Calculations on orthorhombic InTa2Se4 in Imm2 with r2SCAN+rVV10 yield an E_f of -0.83 eV atom⁻¹.
Calculations on orthorhombic Ti7RuV16O32 in I222 with HSE06 yield an E_f of -2.72 eV atom⁻¹.
Calculations on Zr5Sb3As in P63/mcm with r2SCAN yield an E_f of -0.94 eV atom⁻¹.
Calculations on tetragonal CuAlOSe in P4/nmm with HSE06 yield an E_f of -1.20 eV atom⁻¹.
Calculations on tetragonal Cu2InAlS4 in I-4 with r2SCAN yield an E_f of -0.81 eV atom⁻¹.
With r2SCAN+U, we obtain for monoclinic VSbO5 in C2/c an E_f of -1.94 eV atom⁻¹.
With r2SCAN+rVV10, we obtain for rhombohedral Na3Ag3W2O6F6 in R-3 an E_f of -2.23 eV atom⁻¹.
Calculations on monoclinic TlGe3SbTe5 in Cm with HSE06 yield an E_f of -0.10 eV atom⁻¹.
With r2SCAN, we obtain for tetragonal K3MnO4 (potassium manganate(V)) in I-42m an E_f of -1.83 eV atom⁻¹.
With r2SCAN, we obtain for Gd2Ni2Al in Immm an E_f of -0.47 eV atom⁻¹.
With r2SCAN, we obtain for tetragonal triiron boride in I-4 an E_f of -0.15 eV atom⁻¹.
With r2SCAN, we obtain for Y16RuW7O48 in P1 an E_f of -3.21 eV atom⁻¹.
With r2SCAN, we obtain for monoclinic Ca3LaIr in C2/m an E_f of -0.34 eV atom⁻¹.
With HSE06, we obtain for orthorhombic Ag3PSe4 in Pmn21 an E_f of -0.20 eV atom⁻¹.
With r2SCAN+rVV10, we obtain for Ag12HgS6 in R-3 an E_f of -0.07 eV atom⁻¹.
With r2SCAN, we obtain for triclinic Pt3Ti(SO4)4 in P1 an E_f of -1.19 eV atom⁻¹.
With r2SCAN, we obtain for hexagonal Sc2Pd3Ag3 in P63/mmc an E_f of -0.53 eV atom⁻¹.
Calculations on orthorhombic CsDySiS4 in P212121 with r2SCAN yield an E_f of -1.68 eV atom⁻¹.
With r2SCAN+U, we obtain for triclinic Cu8Mn7PdO16 in P-1 an E_f of -1.38 eV atom⁻¹.
With HSE06, we obtain for stannite-type Cu2HgSnS4 an E_f of -0.41 eV atom⁻¹.
With r2SCAN, we obtain for YZr3N in Pmn21 an E_f of -0.75 eV atom⁻¹.
Calculations on tetragonal PdSe (palladium monoselenide) in P42/m with r2SCAN yield an E_f of -0.39 eV atom⁻¹.
With r2SCAN, we obtain for tetragonal ZnCN2 (zinc carbodiimide) in I-42d an E_f of -0.15 eV atom⁻¹.
Calculations on monoclinic NaYI4 in P2/m with r2SCAN yield an E_f of -1.58 eV atom⁻¹.
With r2SCAN, we obtain for Ti16Ge24Si8F in P1 (no spin) an E_f of -0.41 eV atom⁻¹.
With r2SCANh, we obtain for tetragonal Ag23Cu(PO4)8 in I-4 an E_f of -1.25 eV atom⁻¹.
Calculations on rhombohedral Sr6YGa(BO3)6 in R-3 with r2SCAN yield an E_f of -3.05 eV atom⁻¹.
Calculations on hexagonal NdPdSn in P-62m with BEEF-vdW yield an E_f of -0.88 eV atom⁻¹.
With r2SCAN+rVV10, we obtain for orthorhombic K4SnSe4 in Pnma an E_f of -1.21 eV atom⁻¹.
With r2SCAN+U, we obtain for hexagonal Ni2Mn3O8 in P63mc an E_f of -1.64 eV atom⁻¹.
With r2SCAN, we obtain for monoclinic OsSbSe in P21/c an E_f of -0.24 eV atom⁻¹.
With r2SCAN, we obtain for HfVN2 in P63/mmc an E_f of -1.45 eV atom⁻¹.